{"compound": "Ni1 O4 Pt1", "space_group": "I4₁md, no. 109", "method": "DFT-HSE06", "sizes of the largest moments within atomic spheres (Ni) [μB]": 1.12, "sizes of the largest moments within atomic spheres (Pt) [μB]": 0.33, "sizes of the largest moments within atomic spheres (O) [μB]": 0.24}
{"compound": "Ge1 Ir1 Lu1", "space_group": "Pnma, no. 62", "method": "DFT-r2SCAN", "formation energy [eV/atom]": -1.01}
{"compound": "Nb1 O8 Tl1 V2", "space_group": "Pnma, no. 62", "method": "DFT-r2SCAN", "formation energy [eV/atom]": -2.48}
{"compound": "Mn2 S4 Zr1", "space_group": "P4₁22, no. 91", "method": "DFT-r2SCAN", "electron mass (in the ab plane) [m_e]": 0.43, "electron mass (along c) [m_e]": 0.39}
{"compound": "Ti1 W5", "space_group": "Cmmm, no. 65", "method": "DFT-r2SCAN", "unscreened plasma energy of free electrons [eV]": 5.91, "least unscreened plasma energy over polarisations [eV]": 5.43, "lowest plasmon [eV]": 10.49, "plasmonic quality −ε1/ε2 at 633 nm": 0.06, "sunlight absorbed by an opaque piece [%]": 37, "daylight through a 10 nm film [%]": 19}
{"compound": "Al1 La1 Mg1 Pt1", "space_group": "Amm2, no. 38", "method": "DFT-r2SCAN", "plasma frequency [eV]": 3.23, "rms Fermi velocity [×10⁵ m/s]": 4.11, "resistivity times mean free path [×10⁻¹⁶ Ω m²]": 20.5, "lowest plasma frequency [eV]": 3.04, "highest plasma frequency [eV]": 3.55, "resistivity times mean free path along best axis [×10⁻¹⁶ Ω m²]": 17.9}
{"compound": "Ni3 Rh2 Y1", "space_group": "Cmmm, no. 65", "method": "DFT-r2SCAN", "mean Bader charge (Y) [e]": 1.81, "mean Bader charge (Ni) [e]": -0.19, "mean Bader charge (Rh) [e]": -0.62}
{"compound": "ErNiIn", "space_group": "P-62m", "method": "DFT-r2SCAN", "elastic constant (C11) [GPa]": 133, "elastic constant (C12) [GPa]": 79.6, "elastic constant (C13) [GPa]": 86.2, "elastic constant (C33) [GPa]": 112, "elastic constant (C44) [GPa]": 58.4}
{"compound": "Zn4Si2O7(OH)2·H2O", "space_group": "Imm2", "method": "r²SCAN shifted to the HSE06 gap", "onset of direct absorption at 1 per μm [eV]": 5.50, "calculated onset above band gap [eV]": 0.27, "onset of direct absorption at 10 per μm [eV]": 6.49, "direct absorption at 589 nm [per μm]": 0.00, "efficiency of an ideal solar cell 0.5 μm thick by direct absorption [%]": 0.0}
{"compound": "CsNpSiS4", "space_group": "P-1", "method": "r²SCAN+rVV10", "formation energy [eV/atom]": -1.57}
{"compound": "Al1 Sb3 Zr2", "space_group": "P4̄m2, no. 115", "method": "DFT-r2SCAN", "interband ε2 (3 eV)": 20, "interband ε2 (5 eV)": 15}
{"compound": "Co1 O6 Os1 Pb1", "space_group": "P312, no. 149", "method": "r²SCAN+U", "electron effective mass [m_e]": 0.81}